Computed values

Compound & Case & Theory & Bond length between W and the ligand O atom [Å] & W–O(oxo) bond distance [Å] & Shortest W–O(hydroxo) bond distance [Å] & Longest W–O(hydroxo) distance [Å] & min. W–water bond length [Å] & Largest W–O$_{w}$ bond distance [Å] \\
\hline
[WO(H$_{3}$SiO$_{4}$)(OH)$_{2}$(H$_{2}$O)$_{2}$] in water & distorted octahedral, doublet, ligand bound by 1 O, protonated at O ×3; ligand, in any protonation state: silicate & B3LYP-D4/C-PCM with no outer waters & 2.024 & 1.724 & 1.953 & 1.971 & 2.177 & 2.406 \\